intermetallic BaAg₂Ga (space group R3̄m) by r²SCAN -> mean Bader atomic volume of barium 30.9 Å^3, mean Bader atomic volume of silver 25.6 Å^3, mean Bader atomic volume of gallium 24.2 Å^3
intermetallic La₂Ni₃AgSn₄ (space group P4̄m2) by r²SCAN -> interband part of Im ε(ω) at a photon energy of 3 eV 10, interband part of Im ε(ω) at a photon energy of 5 eV 7.7
LaTeI (space group Pmmn) by r²SCAN+rVV10 -> in-plane m_e* 1.3 mₑ, density of states effective mass for electrons 3.5 mₑ, conduction band effective density of states N_c at 300 K 1.6e+20 per cm³, gap to the next-higher conduction band 0.00 eV, effective mass (holes) 0.53 mₑ, m_h* (∥ layers) 0.36 mₑ
InRhPuO₆ (indium rhodium plutonium oxide) (space group P3̄1c) by r²SCAN+U -> mean Bader atomic volume of indium 11.8 Å^3, mean Bader atomic volume of rhodium 11.2 Å^3, mean Bader atomic volume of plutonium 14.0 Å^3, mean Bader atomic volume of oxygen 12.5 Å^3
ScNiB₂ (scandium nickel boride) (space group Pnma) by r²SCAN -> Ni NQCC (absolute value) 3.08 MHz, maximum nickel nuclear quadrupole resonance (NQR) frequency 1.73 MHz
Sr₂AgPuO₆ (strontium silver plutonium oxide) (space group C2/m) by r²SCAN -> electron effective mass m_e* at 13° from c 4.7 mₑ, electron effective mass at 13° from the normal to the bc plane 8.8 mₑ, electron effective mass m_e* along the b direction 9.0 mₑ
Eu2YTaO6 (space group P21/c) by r²SCAN -> per-atom electron population of the occupied Ta(5d) states 2.4, occupied Ta 5d band centre relative to the VBM -7.02 eV, per-atom electron population of the occupied O(2p) states 4.9, occupied O 2p band centre relative to the VBM -5.57 eV
intermetallic Ca₂Au₃Ga₄Sn (space group P4̄m2) by r²SCAN -> ε_1 at 633 nm -3.0, imaginary relative permittivity (2nk) at 633 nm 20